Fr3CsPt2H4 in Amm2, +3% biaxial strain in the (100) plane; HSE; longest Fr–X distance (X = first-shell neighbor): 3.784 Å
FrCs3Br4 in Cmmm; r²SCAN; longest Fr–X distance (X = first-shell neighbor): 3.709 Å